Calculated properties

## GeBi3SbSe7 (P3m1, #156), neutral Ge on the Se site (site 7 of 7), calculated in a cell of 36 atoms
r²SCAN+rVV10 results
average outward breathing displacement of the defect's nearest neighbours: -0.120 angstrom
max. displacement of host atoms: 0.151 angstrom

## Pd6GeSi2 (P31m, #157), neutral missing Pd atom (11-fold site), calculated in a cell of 27 atoms
r²SCAN results
average outward breathing displacement of the defect's nearest neighbours: 0.006 angstrom
max. displacement of host atoms: 0.164 angstrom

## ordered Sn0.5Si0.5HfO4 (Imm2, #44), neutral missing Hf atom (site 1 of 2), calculated in a cell of 24 atoms
GGA-PBEsol results
average outward breathing displacement of the defect's nearest neighbours: 0.147 angstrom
max. displacement of host atoms: 0.235 angstrom

## CdZnSe2 (P-4m2), neutral Cd-on-Zn antisite, under +3% of biaxial strain in the (001) plane, 32-atom cell
GGA-PBEsol results
average outward breathing displacement of the defect's nearest neighbours: 0.158 angstrom
max. displacement of host atoms: 0.158 angstrom

## L21 InAu2Lu, neutral Lu on the In site, calculated in a cell of 32 atoms
GGA-PBE results
average outward breathing displacement of the defect's nearest neighbours: -0.085 angstrom
max. displacement of host atoms: 0.085 angstrom

## NiFeZnO4 (Imma, #74), neutral missing Fe atom, calculated in a cell of 28 atoms
GGA-PBE results
average outward breathing displacement of the defect's nearest neighbours: 0.208 angstrom
max. displacement of host atoms: 0.327 angstrom

## Sr2FeH6 (Fm-3m), neutral H vacancy, 36-atom cell
r²SCAN results
average outward breathing displacement of the defect's nearest neighbours: 0.031 angstrom
max. displacement of host atoms: 0.057 angstrom

## alpha-Ga2O3 (R-3c), neutral Ga vacancy, 40-atom cell
GGA-PBEsol results
average outward breathing displacement of the defect's nearest neighbours: 0.159 angstrom
max. displacement of host atoms: 0.257 angstrom

## Ti3W3Sb2 (R32), neutral Sb vacancy, 32-atom cell
GGA-PBEsol results
average outward breathing displacement of the defect's nearest neighbours: -0.061 angstrom
max. displacement of host atoms: 0.234 angstrom

## In5CuO8 (F-43m, #216), neutral missing In atom (6-fold site), calculated in a cell of 28 atoms
GGA-PBE results
average outward breathing displacement of the defect's nearest neighbours: 0.233 angstrom
max. displacement of host atoms: 0.687 angstrom

## ordered Sn0.25Si0.25Ge0.5 (R3m, #160), neutral Ge on the Si site (site 2 of 2), calculated in a cell of 32 atoms
GGA-PBEsol results
average outward breathing displacement of the defect's nearest neighbours: 0.038 angstrom
max. displacement of host atoms: 0.038 angstrom

## TaWTe4 (P-6m2), neutral Ta-on-W antisite, 24-atom cell
rev-vdW-DF2 results
average outward breathing displacement of the defect's nearest neighbours: 0.033 angstrom
max. displacement of host atoms: 0.034 angstrom

## NiPt3Si4 (I4mm), neutral Pt vacancy (6-fold site), 32-atom cell
GGA-PBE results
average outward breathing displacement of the defect's nearest neighbours: -0.059 angstrom
max. displacement of host atoms: 0.197 angstrom

## ordered TiSi0.75Ge0.25 (Fmmm, #69), neutral missing Ti atom (site 1 of 2), calculated in a cell of 32 atoms
GGA-PBE results
average outward breathing displacement of the defect's nearest neighbours: -0.025 angstrom
max. displacement of host atoms: 0.176 angstrom

## MoTaS3Se (P3m1, #156), neutral missing S atom (site 2 of 3), calculated in a cell of 24 atoms
PBE+D3(BJ) results
average outward breathing displacement of the defect's nearest neighbours: -0.019 angstrom
max. displacement of host atoms: 0.049 angstrom

## stannite Cu2CdGeSe4 (I-42m), neutral Ge-on-Cu antisite, 32-atom cell
r²SCAN results
average outward breathing displacement of the defect's nearest neighbours: 0.253 angstrom
max. displacement of host atoms: 0.260 angstrom

## ordered CdS0.25Se0.25Te0.5 (R3m, #160), neutral Te on the S site, calculated in a cell of 32 atoms
GGA-PBEsol results
average outward breathing displacement of the defect's nearest neighbours: 0.191 angstrom
max. displacement of host atoms: 0.195 angstrom

## AlFe2BiO6 (R3, #146), neutral missing Al atom, calculated in a cell of 40 atoms
GGA-PBE results
average outward breathing displacement of the defect's nearest neighbours: 0.353 angstrom
max. displacement of host atoms: 0.919 angstrom

## AlScInN3 (P3m1, #156), neutral In on the Sc site, calculated in a cell of 24 atoms
r²SCAN results
average outward breathing displacement of the defect's nearest neighbours: 0.039 angstrom
max. displacement of host atoms: 0.045 angstrom

## Nb2CN (R-3m, #166), neutral missing N atom, calculated in a cell of 28 atoms
GGA-PBEsol results
average outward breathing displacement of the defect's nearest neighbours: 0.028 angstrom
max. displacement of host atoms: 0.067 angstrom

## SnSi2Ge3 (I-4m2), neutral Sn-on-Ge antisite (next to 2 Si and 2 Sn), 30-atom cell
GGA-PBEsol results
average outward breathing displacement of the defect's nearest neighbours: 0.130 angstrom
max. displacement of host atoms: 0.133 angstrom

## SnGe4Si (Imm2, #44), neutral Ge on the Si site, calculated in a cell of 30 atoms
GGA-PBEsol results
average outward breathing displacement of the defect's nearest neighbours: 0.038 angstrom
max. displacement of host atoms: 0.039 angstrom

## ordered Hf0.5Zr0.5N (P4/mmm, #123), neutral missing N atom (next to 4 Hf and 2 Zr), calculated in a cell of 32 atoms
GGA-PBE results
average outward breathing displacement of the defect's nearest neighbours: 0.011 angstrom
max. displacement of host atoms: 0.042 angstrom

## Hf3Zr2N5 (R-3m), neutral Hf vacancy (site 1 of 2), 40-atom cell
r²SCAN results
average outward breathing displacement of the defect's nearest neighbours: 0.120 angstrom
max. displacement of host atoms: 0.121 angstrom